Compound, Theory, Result
Si–NH–Si dimer capped with HS on the left and Br on the right and strained by +0.5%, r2SCAN ΔSCF with a full core hole, N 1s core-level shift -1.10 eV; shift in 2p binding energy of the Si atom on the right 1.21 eV
"Si–O–Si(NH) dimer terminated by F at both ends, at a strain of −1%", "VASP (PBE, half hole)", N 1s core-level shift -1.26 eV; Si 2p core-level shift of the left atom 1.99 eV
F–Si(NH)–O–Si–CN dimers, "VASP (PBE, half hole)", N 1s core-level shift -0.90 eV; Si 2p core-level shift of the left atom 1.82 eV; shift in 2p binding energy of the Si atom on the right 1.47 eV
−1%-strained H₂N–Si(O)–O–Si–OH dimer surface, r2SCAN ΔSCF with a full core hole, N 1s core-level shift 0.47 eV; Si 2p core-level shift of the left atom 1.93 eV
HO–Si–O–Si–CN dimers at +0.5% strain, r2SCAN ΔSCF with a full core hole, N 1s core-level shift -0.86 eV; Si 2p core-level shift of the left atom 1.33 eV; shift in 2p binding energy of the Si atom on the right 1.54 eV
NC–Si–S–Si–F surface dimer under −0.5% strain, "VASP (PBE, half hole)", N 1s core-level shift -1.06 eV; shift in 2p binding energy of the Si atom on the right 1.37 eV
F–Si–NH–Si–NH₂ surface dimer under −1% strain, "VASP (PBE, half hole)", N 1s core-level shift -0.36 eV
Si–Si dimer with H₂N– on the left atom and –H on the right under −1% applied strain, "VASP (PBE, initial state)", N 1s core-level shift 0.06 eV; Si 2p core-level shift of the left atom 0.38 eV; shift in 2p binding energy of the Si atom on the right 0.03 eV
H3C–Si–NH–Si–H dimers at +1.5% strain, "VASP (PBE, half hole)", N 1s core-level shift -0.95 eV; shift in 2p binding energy of the Si atom on the right 0.82 eV
S-bridged dimer structure F–Si(NH)–S–Si(O)–CN, "VASP (PBE, initial state)", N 1s core-level shift -0.63 eV; Si 2p core-level shift of the left atom 0.60 eV; shift in 2p binding energy of the Si atom on the right 0.97 eV